{"compound": "CoNZr3", "space_group": "Cmcm", "method": "r2SCAN meta-GGA", "ΔH_f [eV/atom]": -1.0}
{"compound": "Bi2Sn3", "space_group": "Immm", "method": "r2SCAN+rVV10", "ΔH_f [eV/atom]": 0.1}
{"compound": "F14Fe7O2", "space_group": "P-1", "method": "r2SCAN+U", "ΔH_f [eV/atom]": -2.4}
{"compound": "C18H12CrN3O2", "space_group": "P-1", "method": "r2SCAN+rVV10", "ΔH_f [eV/atom]": -0.1}
{"compound": "At2CsF", "space_group": "P4/mmm", "method": "r2SCAN+rVV10", "ΔH_f [eV/atom]": -1.4}
{"compound": "H6MgNaRh", "space_group": "F-43m", "method": "r2SCAN meta-GGA", "ΔH_f [eV/atom]": -0.4}
{"compound": "Hg2LiS4Tl", "space_group": "I-42m", "method": "r2SCAN+rVV10", "ΔH_f [eV/atom]": -0.5}
{"compound": "ordered VTe0.5Se1.5", "space_group": "Pm", "method": "r2SCAN+rVV10", "ΔH_f [eV/atom]": -0.8}
{"compound": "C13H10BrNO", "space_group": "P-1", "method": "r2SCAN+rVV10", "ΔH_f [eV/atom]": -0.1}
{"compound": "Cl5CuPbRb", "space_group": "C2/c", "method": "r2SCAN+U+rVV10", "ΔH_f [eV/atom]": -1.3}
{"compound": "BiNiO6Sr2", "space_group": "I4/m", "method": "r2SCAN+U", "ΔH_f [eV/atom]": -1.9}
{"compound": "AlF5LiNa", "space_group": "C2/c", "method": "r2SCAN meta-GGA", "ΔH_f [eV/atom]": -3.5}